First-principles data

According to binary-encounter-Bethe (BEB) theory on G0W0 levels//ωB97X-D3(BJ), gaseous SnMe2(OMe) (name: methoxodimethyltin) (remark: not checked against measurements) has a total electron-impact ionization cross section at 8 eV of 0.0299 Å², a total electron-impact ionization cross section at 10 eV of 0.332 Å², a total electron-impact ionization cross section at 12 eV of 1.14 Å², a total electron-impact ionization cross section at 15 eV of 2.70 Å², a total electron-impact ionization cross section at 20 eV of 6.39 Å² and a total electron-impact ionization cross section at 30 eV of 11.4 Å².